{"formula": "Na₂CrZrSe₄", "sg": "P2/m", "xc": "HSE", "computed energy gap for one spin direction [eV]": 1.56}
{"formula": "ZrTeSeS", "sg": "P2₁/m", "xc": "r2SCAN+rVV10", "electric field gradient Vzz at Se [×10²¹ V/m²]": 32.4, "(Vxx − Vyy)/Vzz at the Se site": 0.02, "electric field gradient Vzz at S [×10²¹ V/m²]": 1.57, "(Vxx − Vyy)/Vzz at the S site": 0.99, "abs(CQ) for S [MHz]": 2.63, "highest S NQR frequency [MHz]": 1.52}
{"formula": "Ca₃GaAlSn₂", "sg": "Imm2", "xc": "r²SCAN", "L* value": 74, "redness (a*)": 0.00, "colour coordinate b*": -1, "CIELAB chroma C*": 1}
{"formula": "InAl₂B₂₈", "sg": "P1", "xc": "r²SCAN", "24 component of the elastic stiffness tensor in Voigt notation [GPa]": 45.0, "25 component of the elastic stiffness tensor in Voigt notation [GPa]": 8.2, "26 component of the elastic stiffness tensor in Voigt notation [GPa]": 16.0, "34 component of the elastic stiffness tensor in Voigt notation [GPa]": 16.1, "35 component of the elastic stiffness tensor in Voigt notation [GPa]": -31.0, "36 component of the elastic stiffness tensor in Voigt notation [GPa]": 5.8}
{"formula": "LaFe₅P₃", "sg": "Cmcm", "xc": "r²SCAN", "electric field gradient Vzz at La [×10²¹ V/m²]": -2.68, "(Vxx − Vyy)/Vzz at the La site": 0.15, "abs(CQ) for La [MHz]": 13.4, "highest La NQR frequency [MHz]": 2.86}
{"formula": "Ca₃GdSb₃", "sg": "Cc", "xc": "r2SCAN+rVV10", "volume [Å^3/atom]": 29.6}
{"formula": "FeTaMoO₆", "sg": "P4₂nm", "xc": "r2SCAN+U", "conduction-band effective mass [m0]": 2.90}
{"formula": "CaIn(BO₃)₂", "sg": "R-3", "xc": "r²SCAN", "plasma frequency ωp [eV]": 1.51, "square root of the mean-square Fermi velocity [×10⁵ m/s]": 1.92, "ρ0 × λ [×10⁻¹⁶ Ω m²]": 43.1, "ωp,min [eV]": 0.36, "ħω_p (max) [eV]": 1.83, "electrical resistivity times electron mean free path (ρ·λ) for transport along the best axis [×10⁻¹⁶ Ω m²]": 29.4}
{"formula": "RbBiBr₄", "sg": "C2/c", "xc": "r2SCAN+rVV10", "distance to the convex hull [meV per atom]": 40, "cohesion energy [eV atom⁻¹]": 2.76, "mass density [g/cm3]": 4.32, "energy of formation including the spin-orbit interaction [eV atom⁻¹]": -1.145}
{"formula": "NaMo₃O₈", "sg": "C2/m", "xc": "r2SCAN+U", "nearest-neighbour bond length d(Mo–O) [angstrom]": 1.71, "nearest-neighbour bond length d(Na–O) [angstrom]": 2.41}
{"formula": "Cs3NaTh2S6", "sg": "C2/m", "xc": "r2SCAN+rVV10", "computed energy band gap [eV]": 3.09}
{"formula": "HfTaB₄", "sg": "Immm", "xc": "r²SCAN", "R at λ = 450 nm [%]": 44, "R at λ = 550 nm [%]": 55, "R at λ = 633 nm [%]": 61, "R at λ = 650 nm [%]": 62}